Formula  System  Functional  Remark  Si-F distance at the transition state (a bond that the reaction forms) [Å]  O-H distance at the transition state (a bond that the reaction forms, shorter of two) [Å]  O-H distance at the transition state (a bond that the reaction forms, longer of two) [Å]  F-H distance at the transition state (a bond that the reaction breaks) [Å]  O-H distance at the transition state (a bond that the reaction breaks) [Å]  Si-O distance at the transition state (a bond that the reaction breaks) [Å]
amorphous SiO2 with 1.4 × 10¹⁴ free OH groups/cm²  etch step (*O)SiF3 + HF(g) + H2O(g) → *OH + H2O(g) + SiF4(g) (HF breaking the last Si-O back bond, with H2O as the proton's relay; once the site has reacted with 2 HF), at the Si atom initially coordinated to three F at 1.56, 1.57 and 1.58 Å and one O at 1.59 Å, breaking the 1.59 Å bond, 1.45 nm² supercell  r2SCAN+rVV10  one patch of a glass that a learned potential made; one site of one small amorphous model; the saddle covers only a later part of the step; the surface is metastable, as it has a lower form  1.63  0.97  1.22  2.09  1.20  1.81